{"formula": "orthorhombic Mg₂ZnSeS₂", "sg": "Cmc2₁", "xc": "r2SCAN+rVV10", "density [g/cm³]": 3.16, "energy above competing phases [meV/atom]": 55, "cohesive energy [eV/atom]": 3.72}
{"formula": "tetragonal Ti₂Si", "sg": "I4/mmm", "xc": "PBEsol", "density [g/cm³]": 4.59, "energy above competing phases [meV/atom]": 331, "states at Fermi level [per eV per atom]": 1.02}
{"formula": "KCuHfS3", "sg": "Cmcm", "xc": "r2SCAN", "density [g/cm³]": 4.90, "energy above competing phases [meV/atom]": -74, "cohesive energy [eV/atom]": 4.81}
{"formula": "tetragonal Ba₃Hf₂O₇", "sg": "I4/mmm", "xc": "r2SCAN+rVV10", "density [g/cm³]": 7.78, "energy above competing phases [meV/atom]": -1, "cohesive energy [eV/atom]": 6.92}